DFT results

compound  space group  case  theory  remark  substitution energy [eV]
PbMg₄P₂As₂  P4/mmm, tetragonal  silicon dopant on an arsenic site (SiAs) (4-fold site), 1 out of 8  AM05  doubtful: it includes the strain energy of another functional's geometry  0.9
AlCu₄Ti₃  Pmm2, orthorhombic  palladium dopant on a copper site (PdCu) (site 3 of 3), 1 out of 16  r2SCAN+rVV10  doubtful: it includes the strain energy of another functional's geometry  -0.9
Al₁₁Co  P3̄m1, trigonal  nickel dopant on a cobalt site (NiCo), 1 out of 4  DFT (PBEsol)  -  -0.2
Co₆CaAs₄  P6̄m2, hexagonal  palladium dopant on a cobalt site (PdCo) (11-fold site), 1 out of 18  mBEEF  doubtful: it includes the strain energy of another functional's geometry  -0.1
SnZrS₂Te₂  P3m1, trigonal  gallium dopant on a tin site (GaSn) (next to 6 S), 1 out of 8  HSE06+D3(BJ)  -  -0.2
Sb₂Se₂Te  R3̄m, rhombohedral  silver dopant on an antimony site (AgSb), 1 out of 14  OFR2  doubtful: it includes the strain energy of another functional's geometry  0.7
β-MoSi₂  -  lead dopant on a silicon site (PbSi), 1 out of 18  PET-OMat-S (machine-learned potential)  -  3.7
GaBaP₂O₈  C2/m, monoclinic  selenium dopant on a phosphorus site (SeP), 1 out of 8  DFT (r2SCAN)  doubtful  4.7